Calculated properties

r2SCAN run on YB₂C₂(111) slab in No. 127 finished: work function = 3.34 eV
r2SCAN run on Ti₃Pt(110) slab in No. 221 finished: work function = 2.98 eV
r2SCAN run on La3Sb in Pm-3m, (111) surface finished: work function = 2.87 eV
r2SCAN run on NbReOs₂(110) slab in No. 63 finished: work function = 4.21 eV
r2SCAN run on NbMoC2 in R-3m, (10-14) surface finished: work function = 4.05 eV
r2SCAN run on Pd2Al2Si in P-3m1, (10-10) surface finished: work function = 4.88 eV
r2SCAN run on MgPd₂Si₂(112) slab in No. 139 finished: work function = 4.57 eV
r2SCAN run on HfZrP(101̄0) slab in No. 186 finished: work function = 4.18 eV